DFT results

According to LDA, K3NaSe2 (space group #115) has an electron band mass of 0.28 m0.

According to r²SCAN, Cd5S2Se2Te (space group I-4m2) has an electron band mass of 0.11 m0.

At the PBE level, Cd5SSe2Te2 (space group #8) shows an electron band mass of 0.05 m0.

At the PBEsol+D3 level, CaCdF4 (space group Pmmn) shows an electron band mass of 0.54 m0.

According to PBEsol, La2ScInO6 (space group #14) (remark: doubtful) has an electron band mass of 0.88 m0.

At the PBEsol level, In2AlGaO6 (space group #146) shows an electron band mass of 0.23 m0.

According to PBE+D3(BJ), ZrTiCl8 (space group #3) (remark: doubtful) has an electron band mass of 5.60 m0.

At the LDA level, BiOBr (space group #62) shows an electron band mass of 0.57 m0.

According to PBE+U, TiGeSi2N4O2 (space group #1) has an electron band mass of 2.04 m0.

At the LDA level, ScInO3 (space group #161) shows an electron band mass of 0.40 m0.

At the PBEsol level, Sn4P4IBr3 (space group #1) shows an electron band mass of 0.33 m0.

At the PBE+D3(BJ) level, β-InSe shows an electron band mass of 0.07 m0. When InSe (phase not stated) is measured, the electron mass is 0.143 m_e.

According to PBE+D3, a sheet of Sn2S3Se (space group Cm) (2 layers) (remark: doubtful) has an electron band mass of 0.38 m0.

According to PBE, antiperovskite Na3OCl has an electron band mass of 0.36 m0.

According to r²SCAN, a nanosheet of InGaSe2 (space group #8) (2 layers) has an electron band mass of 0.16 m0.

According to PBEsol+D3(BJ), SnSiO4 (space group #31) has an electron band mass of 0.29 m0.

At the PBE+D3(BJ) level, AlGaS3 (space group #161) shows an electron band mass of 0.19 m0.

According to PBE, In2AlGaN4 (space group #6) has an electron band mass of 0.11 m0.

According to PBEsol, ZnInAlO4 (space group #74) has an electron band mass of 0.26 m0.

According to PBE+D3(BJ), a nanosheet of BiSbTe3 (space group #10) (2 layers) has an electron band mass of 0.09 m0.

According to r2SCAN+rVV10, Cs3TlSn2Cl12 (space group #115) has an electron band mass of 0.51 m0.

At the r²SCAN level, Y2AlGaO6 (space group #148) shows an electron band mass of 0.58 m0.

According to PBE+D3(BJ), a nanosheet of BiSb3Se2Te4 (space group #8) (2 layers) has an electron band mass of 0.09 m0.

At the PBE level, InGaBAl3P6 (space group Cm) shows an electron band mass of 0.27 m0.